First-principles data

## Y2NbVO8 (space group I-4)
r²SCAN results
remark: doubtful: the cell and its end members may not have kept one structure
energy of mixing from YNbO4 and YVO4 in the I41/a structure: 6.201 meV/atom